DFT results

GGA-PBEsol run on NbSnS4, freestanding sheet finished: density of states within about 0.2 eV of the Fermi energy = 0.495 states/eV per atom
LDA run on Heusler LiAg2In finished: density of states within about 0.2 eV of the Fermi energy = 0.261 states/eV per atom, average Fermi velocity = 12.98 10⁵ m/s